DFT results

crystal & space group & system & method & remark & result \\
\hline
ZrSnS3Se & P3m1 & Sb substituting for Sn, 1 in 4 & HSE06 & doubtful & net spin moment of the cell 0.500 μB; largest spin moment on one atom 0.081 μB \\
CdZn$_2$S$_3$ & P3m1, trigonal & neutral Cd vacancy defect (Vac$_{\mathrm{Cd}}$), 24-atom host supercell & r2SCAN & doubtful: the moment doesn't fit the electron count, so bands are partly filled on this k-mesh & net spin moment of the cell 0.774 μB; largest spin moment on one atom 0.123 μB \\
α-Ga2O3 & R-3c & neutral Ga vacancy, 40-atom cell & WC & - & net spin moment of the cell 3 μB; largest spin moment on one atom 0.489 μB \\
HfZrSi$_2$O$_8$ & P$\bar{4}$m2, tetragonal & N substituting for O (N$_{\mathrm{O}}$) (site 1 of 4), 12.5% N-doped & rSCAN & - & net spin moment of the cell 1 μB; largest spin moment on one atom 0.582 μB \\
Ba2SrTi3O9 & Pmm2 & neutral Ti vacancy (site 2 of 2), 30-atom cell & PBE & doubtful & net spin moment of the cell 3.983 μB \\
Cd$_3$Hg$_3$S$_2$Se$_4$ & P3m1, trigonal & neutral Hg vacancy defect (Vac$_{\mathrm{Hg}}$) (site 2 of 3), 36-atom host supercell & LDA & doubtful & net spin moment of the cell 0.450 μB; largest spin moment on one atom 0.090 μB \\
willemite-II Si$_3$N$_4$ & - & C substituting for N (C$_{\mathrm{N}}$), 1 of 16 replaced & PBE & - & net spin moment of the cell 1 μB; largest spin moment on one atom 0.222 μB \\
2H graphite (C) & - & neutral vacancy (Vac$_{\mathrm{C}}$) (site 1 of 2), 48-atom host supercell & rev-vdW-DF2 & doubtful & net spin moment of the cell 0.480 μB; largest spin moment on one atom 0.077 μB \\
WMoS$_3$Se & P3m1, trigonal & neutral antisite S on the Mo sublattice (S$_{\mathrm{Mo}}$), 24-atom host supercell & LDA & - & net spin moment of the cell 0.006 μB; largest spin moment on one atom 0.001 μB \\
orthorhombic TaMo2ReS8 & Imm2, no. 44 & Sb atom occupying a S lattice site (SbS) (site 4 of 4), 6.25% Sb & optB88-vdW & doubtful: the moment doesn't fit the electron count, so bands are partly filled on this k-mesh & net spin moment of the cell 0.872 μB; largest spin moment on one atom 0.254 μB \\
GaS & - & Si substituting for Ga in a sheet, 1 in 18 & HSE06 & doubtful & net spin moment of the cell 1 μB \\
TiVO$_3$ & R3c, rhombohedral & neutral O interstitial (O$_{\mathrm{i}}$), 40-atom host supercell & LDA & doubtful & net spin moment of the cell 0.120 μB; largest spin moment on one atom 1.098 μB \\
wolframite-type MnMoO$_4$ & - & Ga substituting for Mn (Ga$_{\mathrm{Mn}}$), 1 of 4 replaced & r2SCAN & not the ground state & net spin moment of the cell 16 μB; largest spin moment on one atom 4.263 μB \\
HfZrS4 & P-3m1 & P substituting for S (next to 3 Hf), under +1.5% of biaxial strain in the (0001) plane, 1 in 16 & r2SCAN & doubtful & net spin moment of the cell 0.312 μB; largest spin moment on one atom 0.087 μB \\
InGa$_3$TeSe$_3$ & P3m1, trigonal & Br substituting for Se (Br$_{\mathrm{Se}}$) (site 3 of 3), 1 of 12 replaced & PBE+D3 & doubtful: the moment doesn't fit the electron count, so bands are partly filled on this k-mesh & net spin moment of the cell 0.555 μB; largest spin moment on one atom 0.044 μB \\
GeSi2N4 & Pm & In substituting for Si (site 1 of 4), 1 in 8 & PBEsol & doubtful: the moment doesn't fit the electron count, so bands are partly filled on this k-mesh & net spin moment of the cell 0.758 μB; largest spin moment on one atom 0.104 μB \\